Calculated properties

trigonal Co<sub>2</sub>AlSi<sub>2</sub> [P-3m1] by DFT-r2SCAN -> (ρλ)_c 20.76 10⁻¹⁶ Ω m²
orthorhombic SrCaSn<sub>2</sub>O<sub>6</sub> [Imm2] by DFT-HSE06 -> calculated energy band gap 3.78 eV
rock-salt ScSe, +1.5% biaxial strain parallel to (110), zero out-of-plane strain by DFT-PBEsol -> wavenumber of the lowest-lying optical phonon at the Brillouin zone centre (negative if imaginary) 222.9 cm^-1
monoclinic Na<sub>4</sub>HCl<sub>2</sub>Br [P2/m] by DFT-r2SCAN -> ΔH<sub>f</sub> -1.54 eV/atom
hexagonal Hf<sub>4</sub>C<sub>2</sub>AsTe [P-6m2] by BEEF-vdW -> calculated energy band gap 0.00 eV
cubic NbIr<sub>3</sub> [Pm-3m], under biaxial strain of +2.25% in the (001) plane by DFT-r2SCAN -> calculated density 18.26 g/cm^3, mean distance to the closest neighbouring atom 2.764 Å, minimum first-shell coordination distance d<sub>min</sub> of Ir 2.764 Å, longest center-to-vertex distance in the Ir coordination polyhedron 2.819 Å, ε<sub>⊥</sub> (normal to the (001) plane) -1.765 %; vs expt.: unstrained NbIr3 (L12, Pm-3m): density 18.8 g/cm³
CsNO3 [Pmmn], +1% biaxial strain in the (100) plane by r2SCAN0 -> calculated direct gap E<sub>g</sub>,dir 6.339 eV
Mg2HgZnSe4 [Pmm2] by DFT-HSE06 -> calculated energy band gap 2.01 eV